DFT results

According to LAK on r2SCAN geometries, an O atom (bonded to 2 In and 1 Ga; 3.38 Å from the defect) at interstitial H (charge -1; as H on metal; nearest metals In at 1.8 Å, In at 2.2 Å, Ga at 3.0 Å, Zn at 3.6 Å and In at 3.7 Å) in In-Ga-Zn oxide (amorphous, 3:2:1 metal atomic ratio) (remark: such values missed their lab check; a learned potential made the glass; usually not the lowest form at this charge; includes a lasting rearrangement of the glass) has a ¹⁷O quadrupole coupling C_Q (eQV_zz/h) of 4.92 MHz. According to HSE06 on r2SCAN geometries, an O atom (bonded to 2 In and 1 Ga; 3.81 Å from the defect) at an O vacancy holding one H (charge -1; as H on metal; the missing O was bonded to 1 In and 2 Ga; nearest metals Ga at 1.9 Å, In at 2.0 Å, Ga at 2.5 Å, Zn at 2.7 Å and In at 3.1 Å) in In-Ga-Zn oxide (amorphous, 1:2:1 metal atomic ratio) (remark: such values missed their lab check; a learned potential made the glass; metals trap two of the electrons, and in HSE06 such forms are almost never as stable as charge +1; includes a lasting rearrangement of the glass) has a ¹⁷O quadrupole coupling C_Q (eQV_zz/h) of 5.41 MHz. According to HSE06 on r2SCAN geometries, an O atom (bonded to 2 In and 2 Zn; 3.00 Å from the defect) at an O vacancy holding one H (charge -1; as H on metal; the missing O was bonded to 2 In and 1 Zn; nearest metals In at 1.7 Å, Zn at 1.8 Å, In at 2.6 Å, Zn at 2.8 Å and In at 3.0 Å) in amorphous indium zinc oxide with an atomic In:Zn ratio of 1:5 (remark: such values missed their lab check; a learned potential made the glass; it may ionize in a larger cell; metals trap two of the electrons, and in HSE06 such forms are almost never as stable as charge +1) has a ¹⁷O quadrupole coupling C_Q (eQV_zz/h) of 2.28 MHz. At the r2SCAN with semicore states level, an O atom (bonded to 3 Ga at 1.83 to 1.99 Å) in amorphous indium gallium oxide with an atomic In:Ga ratio of 1:2 (no defects, quench #8) (remark: such values missed their lab check; a learned potential made the glass) shows a ¹⁷O quadrupole coupling C_Q (eQV_zz/h) of 4.77 MHz. At the LAK on r2SCAN geometries level, an O atom (bonded to 1 In and 2 Ga at 1.83 to 2.23 Å) in amorphous In-Ga-Zn oxide (In:Ga:Zn = 1:4:1) (defect-free, quenched sample 8) (remark: such values missed their lab check; a learned potential made the glass) shows a ¹⁷O quadrupole coupling C_Q (eQV_zz/h) of 5.20 MHz. At the LAK on r2SCAN geometries level, an O atom (bonded to 4 Zn; 2.65 Å from the defect) at an O vacancy holding two H (charge +2; as one H on metal and a hydroxyl; the missing O was bonded to 1 In and 3 Zn; nearest metals Zn at 1.7 Å, In at 1.9 Å, Zn at 2.2 Å, Zn at 2.7 Å and In at 3.3 Å) in amorphous indium zinc oxide with an atomic In:Zn ratio of 1:2 (remark: such values missed their lab check; a learned potential made the glass) shows a ¹⁷O quadrupole coupling C_Q (eQV_zz/h) of 1.92 MHz. According to r²SCAN, an O atom (bonded to 1 Ga and 3 Zn; 3.98 Å from the defect) at interstitial H (charge -1; as a hydroxyl; nearest metals Ga at 2.4 Å, Ga at 2.6 Å, Ga at 2.6 Å, Zn at 2.7 Å and Zn at 2.8 Å) in In-Ga-Zn oxide (amorphous, 1:1:4 metal atomic ratio) (remark: such values missed their lab check; a learned potential made the glass; it may ionize in a larger cell; metals trap two of the electrons, and in HSE06 such forms are almost never as stable as charge +1; includes a lasting rearrangement of the glass) has a ¹⁷O quadrupole coupling C_Q (eQV_zz/h) of 2.36 MHz and a η_Q of 0.63. According to HSE06 on r2SCAN geometries, an O atom (bonded to 2 Ga and 1 Zn; 3.41 Å from the defect) at interstitial H (charge -1; as a hydroxyl; nearest metals Zn at 2.3 Å, Ga at 2.5 Å, Ga at 3.1 Å, Zn at 3.4 Å and Ga at 3.4 Å) in amorphous gallium zinc oxide with an atomic Ga:Zn ratio of 2:1 (remark: such values missed their lab check; a learned potential made the glass; metals trap two of the electrons) has a ¹⁷O quadrupole coupling C_Q (eQV_zz/h) of 4.45 MHz. At the r2SCAN with semicore states level, an O atom (bonded to 4 In at 2.13 to 2.19 Å) in amorphous-phase In2O3 (no defects, quench #7) (remark: such values missed their lab check; a learned potential made the glass) shows a ¹⁷O quadrupole coupling C_Q (eQV_zz/h) of -2.49 MHz. At the LAK on r2SCAN geometries level, an O atom (bonded to 1 Ga and 3 Zn at 1.88 to 2.34 Å) in amorphous Ga-Zn oxide (Ga:Zn = 1:1) (defect-free, quenched sample 4) (remark: such values missed their lab check; a learned potential made the glass) shows a ¹⁷O quadrupole coupling C_Q (eQV_zz/h) of 2.38 MHz. At the LAK on r2SCAN geometries level, an O atom (bonded to 3 In and 1 Ga; 3.93 Å from the defect) at interstitial H (charge -1; as a hydroxyl; nearest metals Zn at 2.4 Å, Ga at 2.4 Å, Zn at 2.4 Å, Zn at 2.7 Å and Ga at 3.1 Å) in amorphous In-Ga-Zn oxide (In:Ga:Zn = 2:1:3) (remark: such values missed their lab check; a learned potential made the glass; it may ionize in a larger cell; metals trap two of the electrons, and in HSE06 such forms are almost never as stable as charge +1) shows a ¹⁷O quadrupole coupling C_Q (eQV_zz/h) of -1.86 MHz. According to LAK on r2SCAN geometries, an O atom (bonded to 1 Ga and 2 Zn at 1.83 to 1.96 Å) (the higher in coupling of 2 such) in amorphous gallium zinc oxide with an atomic Ga:Zn ratio of 1:2 (no defects, quench #7) (remark: such values missed their lab check; a learned potential made the glass) has a ¹⁷O quadrupole coupling C_Q (eQV_zz/h) of 4.40 MHz. According to r2SCAN with semicore states, an O atom (bonded to 2 In and 2 Zn at 1.95 to 2.27 Å) in amorphous indium zinc oxide with an atomic In:Zn ratio of 1:3 (no defects, quench #6) (remark: such values missed their lab check; a learned potential made the glass) has a ¹⁷O quadrupole coupling C_Q (eQV_zz/h) of 2.59 MHz. According to LAK on r2SCAN geometries, an O atom (of a hydroxyl; neighbours In at 2.27 Å (which has 5 O), In at 2.28 Å (5 O), In at 2.29 Å (6 O); H at 0.967 Å; 0.97 Å from the defect) at interstitial H (charge +1; as a hydroxyl; nearest metals In at 2.5 Å, Ga at 2.6 Å, In at 2.7 Å, In at 2.7 Å and In at 2.7 Å) in In-Ga-Zn oxide (amorphous, 3:1:1 metal atomic ratio) (remark: such values missed their lab check; a learned potential made the glass) has a ¹⁷O quadrupole coupling C_Q (eQV_zz/h) of -6.70 MHz and a η_Q of 0.41. According to r²SCAN, an O atom (bonded to 3 In; to 3 In and 1 Zn without the defect; 3.12 Å from the defect) at an O vacancy (charge +2; the missing O was bonded to 3 In; nearest metals In at 2.2 Å, In at 2.4 Å, In at 2.7 Å, Zn at 2.9 Å and In at 3.4 Å) in amorphous indium zinc oxide with an atomic In:Zn ratio of 5:1 (remark: such values missed their lab check; a learned potential made the glass; the sign means little, as η is near 1) has a ¹⁷O quadrupole coupling C_Q (eQV_zz/h) of -4.17 MHz and a η_Q of 0.96. According to LAK on r2SCAN geometries, an O atom (bonded to 1 In, 1 Ga and 1 Zn; to 1 In, 1 Ga and 2 Zn without the defect; 3.40 Å from the defect) at interstitial H (charge -1; as a hydroxyl; nearest metals Ga at 2.5 Å, Zn at 2.5 Å, Zn at 2.6 Å, Ga at 2.7 Å and In at 2.9 Å) in In-Ga-Zn oxide (amorphous, 1:3:2 metal atomic ratio) (remark: such values missed their lab check; a learned potential made the glass; metals trap two of the electrons, and in HSE06 such forms are almost never as stable as charge +1; includes a lasting rearrangement of the glass) has a ¹⁷O quadrupole coupling C_Q (eQV_zz/h) of -4.16 MHz. According to LAK on r2SCAN geometries, an O atom (bonded to 1 In and 3 Zn at 1.94 to 2.24 Å) in amorphous indium zinc oxide with an atomic In:Zn ratio of 2:1 (no defects, quench #4) (remark: such values missed their lab check; a learned potential made the glass; the sign means little, as η is near 1) has a ¹⁷O quadrupole coupling C_Q (eQV_zz/h) of 2.15 MHz. According to LAK on r2SCAN geometries, an O atom (bonded to 4 Zn; 2.80 Å from the defect) at an O vacancy (charge +2; the missing O was bonded to 1 Ga and 2 Zn; nearest metals Zn at 1.8 Å, Zn at 1.8 Å, Ga at 2.9 Å, Zn at 3.1 Å and Zn at 3.5 Å) in amorphous gallium zinc oxide with an atomic Ga:Zn ratio of 1:5 (remark: such values missed their lab check; a learned potential made the glass) has a ¹⁷O quadrupole coupling C_Q (eQV_zz/h) of -2.23 MHz. According to r2SCAN with semicore states, an O atom (bonded to 1 In, 2 Ga and 1 Zn at 1.87 to 2.31 Å) in In-Ga-Zn oxide (amorphous, 2:3:1 metal atomic ratio) (no defects, quench #5) (remark: such values missed their lab check; a learned potential made the glass) has a ¹⁷O quadrupole coupling C_Q (eQV_zz/h) of 2.93 MHz. At the r2SCAN with semicore states level, an O atom (bonded to 2 Ga and 1 Zn at 1.87 to 1.98 Å) in amorphous gallium zinc oxide with an atomic Ga:Zn ratio of 5:1 (no defects, quench #8) (remark: such values missed their lab check; a learned potential made the glass) shows a ¹⁷O quadrupole coupling C_Q (eQV_zz/h) of -2.83 MHz. At the r²SCAN level, an O atom (bonded to 1 In and 2 Ga; 3.36 Å from the defect) at interstitial H (charge -1; as a hydroxyl; nearest metals Ga at 2.5 Å, Ga at 2.6 Å, Ga at 2.8 Å, Ga at 3.0 Å and Ga at 3.2 Å) in amorphous indium gallium oxide with an atomic In:Ga ratio of 1:5 (remark: such values missed their lab check; a learned potential made the glass; metals trap two of the electrons, and in HSE06 such forms are almost never as stable as charge +1; includes a lasting rearrangement of the glass) shows a ¹⁷O quadrupole coupling C_Q (eQV_zz/h) of 5.83 MHz and a η_Q of 0.36. According to r²SCAN, an O atom (bonded to 3 In and 1 Ga; 3.17 Å from the defect) at an O vacancy (charge 0; the missing O was bonded to 2 In and 1 Ga; nearest metals In at 1.6 Å, Ga at 1.7 Å, In at 2.6 Å, In at 3.3 Å and In at 3.6 Å) in amorphous indium gallium oxide with an atomic In:Ga ratio of 2:1 (remark: such values missed their lab check; a learned potential made the glass) has a ¹⁷O quadrupole coupling C_Q (eQV_zz/h) of 1.15 MHz and a η_Q of 0.46. At the r²SCAN level, an O atom (bonded to 2 In and 1 Ga; 3.17 Å from the defect) at interstitial H (charge -1; as H on metal; nearest metals Zn at 1.6 Å, Zn at 1.7 Å, In at 3.1 Å, In at 3.4 Å and Zn at 3.4 Å) in In-Ga-Zn oxide (amorphous, 5:1:6 metal atomic ratio) (remark: such values missed their lab check; a learned potential made the glass; usually not the lowest form at this charge; includes a lasting rearrangement of the glass) shows a ¹⁷O quadrupole coupling C_Q (eQV_zz/h) of 5.56 MHz and a η_Q of 0.40. At the r²SCAN level, an O atom (bonded to 1 Ga and 2 Zn; 3.49 Å from the defect) at interstitial H (charge -1; as H on metal; nearest metals Ga at 1.7 Å, In at 1.9 Å, In at 2.3 Å, Zn at 3.2 Å and Ga at 3.5 Å) in amorphous In-Ga-Zn oxide (In:Ga:Zn = 3:1:2) (remark: such values missed their lab check; a learned potential made the glass; usually not the lowest form at this charge) shows a ¹⁷O quadrupole coupling C_Q (eQV_zz/h) of 4.22 MHz and a η_Q of 0.20. According to LAK on r2SCAN geometries, an O atom (bonded to 3 Ga; 3.54 Å from the defect) at an O vacancy holding one H (charge -1; as H on metal; the missing O was bonded to 3 Ga; nearest metals Ga at 1.9 Å, Ga at 2.0 Å, Ga at 2.2 Å, Ga at 3.0 Å and Ga at 3.2 Å) in amorphous-phase Ga2O3 (remark: such values missed their lab check; a learned potential made the glass; metals trap two of the electrons) has a ¹⁷O quadrupole coupling C_Q (eQV_zz/h) of 4.20 MHz. At the LAK on r2SCAN geometries level, an O atom (bonded to 2 Ga and 1 Zn; 2.82 Å from the defect) at interstitial H (charge -1; as a hydroxyl; nearest metals Zn at 2.3 Å, Zn at 2.5 Å, Ga at 2.6 Å, Ga at 2.6 Å and Zn at 2.7 Å) in amorphous In-Ga-Zn oxide (In:Ga:Zn = 1:3:6) (remark: such values missed their lab check; a learned potential made the glass; it may ionize in a larger cell; metals trap two of the electrons, and in HSE06 such forms are almost never as stable as charge +1; the sign means little, as η is near 1) shows a ¹⁷O quadrupole coupling C_Q (eQV_zz/h) of 4.90 MHz. At the HSE06 on r2SCAN geometries level, an O atom (bonded to 2 Ga and 1 Zn; 3.01 Å from the defect) at an O vacancy holding one H (charge +1; as H on metal; the missing O was bonded to 1 In and 2 Zn; nearest metals Zn at 1.9 Å, Zn at 1.9 Å, In at 2.8 Å, Ga at 3.2 Å and Ga at 3.4 Å) in In-Ga-Zn oxide (amorphous, 1:1:2 metal atomic ratio) (remark: such values missed their lab check; a learned potential made the glass) shows a ¹⁷O quadrupole coupling C_Q (eQV_zz/h) of 5.66 MHz. According to HSE06 on r2SCAN geometries, an O atom (bonded to 1 In, 1 Ga and 2 Zn; 3.20 Å from the defect) at an O vacancy (charge 0; the missing O was bonded to 2 Ga and 1 Zn; nearest metals Ga at 1.3 Å, Zn at 1.9 Å, Ga at 2.7 Å, Zn at 2.8 Å and In at 3.4 Å) in In-Ga-Zn oxide (amorphous, 2:1:2 metal atomic ratio) (remark: such values missed their lab check; a learned potential made the glass; includes a lasting rearrangement of the glass; the sign means little, as η is near 1) has a ¹⁷O quadrupole coupling C_Q (eQV_zz/h) of -2.57 MHz. According to LAK on r2SCAN geometries, an O atom (bonded to 4 In at 2.15 to 2.26 Å) in amorphous indium gallium oxide with an atomic In:Ga ratio of 3:1 (no defects, quench #5) (remark: such values missed their lab check; a learned potential made the glass) has a ¹⁷O quadrupole coupling C_Q (eQV_zz/h) of 1.74 MHz. According to LAK on r2SCAN geometries, an O atom (bonded to 3 In; 2.82 Å from the defect) at an O vacancy (charge 0; the missing O was bonded to 4 In; nearest metals In at 1.5 Å, In at 1.9 Å, In at 2.4 Å, In at 2.6 Å and In at 3.7 Å) in In-Ga-Zn oxide (amorphous, 10:1:1 metal atomic ratio) (remark: such values missed their lab check; a learned potential made the glass; includes a lasting rearrangement of the glass) has a ¹⁷O quadrupole coupling C_Q (eQV_zz/h) of 3.70 MHz. According to HSE06 on r2SCAN geometries, an O atom (bonded to 3 Ga; 3.42 Å from the defect) at an O vacancy (charge +2; the missing O was bonded to 1 In and 2 Ga; nearest metals Ga at 2.0 Å, In at 2.1 Å, In at 2.8 Å, Ga at 3.0 Å and Ga at 3.1 Å) in a-InGaZnO4 (cooling rate 270 K/ps) (remark: such values missed their lab check; a learned potential made the glass) has a ¹⁷O quadrupole coupling C_Q (eQV_zz/h) of 6.81 MHz.